the Hf-Zr-Ni compound HfZrNi [#46] was studied in r²SCAN, where its electric field gradient V_zz at Hf equals -18.0 ×10²¹ V/m², its asymmetry parameter of the electric field gradient at Hf equals 0.60, its Hf quadrupolar coupling constant C_Q (absolute value) equals 1464 MHz, its highest-frequency Hf NQR line equals 302 MHz, its electric field gradient V_zz at Zr equals -7.47 ×10²¹ V/m² and its asymmetry parameter of the electric field gradient at Zr equals 0.64.
Within r2SCAN+rVV10, the Ba-Ga compound Ba2Ga [#139] is found to have a shear modulus of elasticity of 9.6 GPa, a tensile modulus of 23.9 GPa, a Poisson's ratio σ of 0.24, a ρ_calc of 4.47 g/cc, a bulk modulus B of 14.0 GPa and a Ranganathan–Ostoja-Starzewski anisotropy index of 1.3.
Within HSE, CsOSe2U [#11] is found to have a maximum magnitude of the atomic-sphere moment μ(U) of 0.82 μB.
the La-Rh-Au compound La4Rh3Au [#25] was studied in r²SCAN, where its gold 5d occupation number per atom equals 9.5 and its occupied Au 5d band centre relative to E_F equals -5.30 eV.